Calculated properties

When clinopyroxene ZnSiO3 (space group C2/c) is calculated with r2SCAN, the binding energy of a hydrogen-like donor is 123.1 meV, the orbital radius of a hydrogen-like donor is 7.4 Å and the static permittivity that screens a point charge is 8.1.
We ran r²SCAN+rVV10 on MgZn2Se3 (space group Cc) and found that its binding energy of a hydrogen-like donor is 33.3 meV, its orbital radius of a hydrogen-like donor is 25.8 Å and its static permittivity that screens a point charge is 8.3.
When DyBiSe$_3$ (space group R3m) is calculated with r²SCAN+rVV10, the binding energy of a hydrogen-like donor is 10.5 meV, the orbital radius of a hydrogen-like donor is 28.7 Å and the static permittivity that screens a point charge is 24.7.
We ran r2SCAN on Mg2CdS3 (space group Cmc21) and found that its binding energy of a hydrogen-like donor is 84.4 meV, its orbital radius of a hydrogen-like donor is 12.1 Å and its static permittivity that screens a point charge is 7.1.
We ran r²SCAN+rVV10 on AgZn$_2$InTe$_4$ (space group I$\bar{4}$2m) and found that its binding energy of a hydrogen-like donor is 10.4 meV, its orbital radius of a hydrogen-like donor is 61.7 Å and its static permittivity that screens a point charge is 11.2.
When Ag$_2$In$_2$SiSe$_6$ (space group Cc) is calculated with r²SCAN+rVV10, the binding energy of a hydrogen-like donor is 18.6 meV, the orbital radius of a hydrogen-like donor is 35.0 Å and the static permittivity that screens a point charge is 11.1.
When AgCd$_2$AlS$_4$ (space group I$\bar{4}$2m) is calculated with r2SCAN, the binding energy of a hydrogen-like donor is 42.9 meV, the orbital radius of a hydrogen-like donor is 19.8 Å and the static permittivity that screens a point charge is 8.5.
When In$_2$SnO$_5$ (space group Cmcm) is calculated with r2SCAN, the binding energy of a hydrogen-like donor is 36.4 meV, the orbital radius of a hydrogen-like donor is 19.3 Å and the static permittivity that screens a point charge is 10.2.
We ran r²SCAN+rVV10 on MgCd$_2$ZnTe$_4$ (space group I$\bar{4}$) and found that its binding energy of a hydrogen-like donor is 20.4 meV, its orbital radius of a hydrogen-like donor is 37.0 Å and its static permittivity that screens a point charge is 9.5.
We ran r2SCAN on Ag2Ga2SeS3 (space group C2) and found that its binding energy of a hydrogen-like donor is 25.8 meV, its orbital radius of a hydrogen-like donor is 29.4 Å and its static permittivity that screens a point charge is 9.5.
We ran r2SCAN on Ba2ZnTeO6 (space group Fm-3m) and found that its binding energy of a hydrogen-like donor is 12.2 meV, its orbital radius of a hydrogen-like donor is 32.0 Å and its static permittivity that screens a point charge is 18.3.
We ran r2SCAN on In$_2$Ga$_4$O$_9$ (space group P$\bar{3}$c1) and found that its binding energy of a hydrogen-like donor is 17.1 meV, its orbital radius of a hydrogen-like donor is 28.8 Å and its static permittivity that screens a point charge is 14.6.
We ran r²SCAN+rVV10 on Rb2Pb2Se3 (space group I213) and found that its binding energy of a hydrogen-like donor is 81.7 meV, its orbital radius of a hydrogen-like donor is 9.3 Å and its static permittivity that screens a point charge is 9.7.
When CuAu-ordered GaAlAs2 (space group P-4m2) is calculated with r2SCAN, the binding energy of a hydrogen-like donor is 17.3 meV, the orbital radius of a hydrogen-like donor is 35.1 Å and the static permittivity that screens a point charge is 11.7.
When AgZnInTe$_3$ (space group Cm) is calculated with r²SCAN+rVV10, the binding energy of a hydrogen-like donor is 8.2 meV, the orbital radius of a hydrogen-like donor is 75.0 Å and the static permittivity that screens a point charge is 11.6.
We ran r2SCAN on Ag$_2$S (silver(I) sulfide) (space group Cmcm) and found that its binding energy of a hydrogen-like donor is 31.9 meV, its orbital radius of a hydrogen-like donor is 18.6 Å and its static permittivity that screens a point charge is 12.1.
When Li$_2$GeS$_3$ (lithium metathiogermanate) (space group Cmc2$_1$) is calculated with r2SCAN, the binding energy of a hydrogen-like donor is 256.3 meV, the orbital radius of a hydrogen-like donor is 4.16 Å and the static permittivity that screens a point charge is 7.0.
We ran r²SCAN+rVV10 on In$_4$SnSe$_4$ (space group Pa$\bar{3}$) and found that its binding energy of a hydrogen-like donor is 11.3 meV, its orbital radius of a hydrogen-like donor is 48.0 Å and its static permittivity that screens a point charge is 13.2.
We ran r2SCAN on kesterite CZGS and found that its binding energy of a hydrogen-like donor is 23.9 meV, its orbital radius of a hydrogen-like donor is 28.8 Å and its static permittivity that screens a point charge is 10.4.
When Cu$_2$SiSe$_3$ (space group Cc) is calculated with r2SCAN, the binding energy of a hydrogen-like donor is 12.0 meV, the orbital radius of a hydrogen-like donor is 49.1 Å and the static permittivity that screens a point charge is 12.2.
When Li$_2$GeO$_3$ (lithium metagermanate) (space group Cmc2$_1$) is calculated with r2SCAN, the binding energy of a hydrogen-like donor is 242.4 meV, the orbital radius of a hydrogen-like donor is 4.8 Å and the static permittivity that screens a point charge is 6.4.
When Cu2CdGeSe2S2 (space group Pmn21) is calculated with r2SCAN, the binding energy of a hydrogen-like donor is 11.4 meV, the orbital radius of a hydrogen-like donor is 55.5 Å and the static permittivity that screens a point charge is 11.4.
We ran r2SCAN on LaLiSe₂ (space group P2₁/c) and found that its binding energy of a hydrogen-like donor is 43.4 meV, its orbital radius of a hydrogen-like donor is 9.3 Å and its static permittivity that screens a point charge is 18.0.
When Ag$_2$Al$_2$TeSe$_3$ (space group C2) is calculated with r²SCAN+rVV10, the binding energy of a hydrogen-like donor is 30.0 meV, the orbital radius of a hydrogen-like donor is 27.5 Å and the static permittivity that screens a point charge is 8.7.
When RbAlTe$_2$ (space group I4/mcm) is calculated with r²SCAN+rVV10, the binding energy of a hydrogen-like donor is 92.6 meV, the orbital radius of a hydrogen-like donor is 10.1 Å and the static permittivity that screens a point charge is 7.9.
We ran r2SCAN on chalcopyrite AGS (space group I$\bar{4}$2d) and found that its binding energy of a hydrogen-like donor is 32.0 meV, its orbital radius of a hydrogen-like donor is 24.9 Å and its static permittivity that screens a point charge is 9.0.
When BaNd$_2$O$_4$ (space group Pnma) is calculated with r2SCAN, the binding energy of a hydrogen-like donor is 31.6 meV, the orbital radius of a hydrogen-like donor is 9.7 Å and the static permittivity that screens a point charge is 23.0.
We ran r2SCAN on Hg3In2S6 (space group R3) and found that its binding energy of a hydrogen-like donor is 8.3 meV, its orbital radius of a hydrogen-like donor is 53.2 Å and its static permittivity that screens a point charge is 16.4.
We ran r2SCAN on BeIn$_2$Se$_4$ (space group I$\bar{4}$2m) and found that its binding energy of a hydrogen-like donor is 23.9 meV, its orbital radius of a hydrogen-like donor is 29.7 Å and its static permittivity that screens a point charge is 10.2.
When Sr$_2$HgSe$_3$ (space group Cc) is calculated with r²SCAN+rVV10, the binding energy of a hydrogen-like donor is 7.9 meV, the orbital radius of a hydrogen-like donor is 42.7 Å and the static permittivity that screens a point charge is 21.1.
We ran r²SCAN+rVV10 on Zn$_2$TeS (space group Cm) and found that its binding energy of a hydrogen-like donor is 23.2 meV, its orbital radius of a hydrogen-like donor is 31.5 Å and its static permittivity that screens a point charge is 9.9.
We ran r²SCAN+rVV10 on Mg4Te3Se (space group P-4m2) and found that its binding energy of a hydrogen-like donor is 72.4 meV, its orbital radius of a hydrogen-like donor is 14.0 Å and its static permittivity that screens a point charge is 7.2.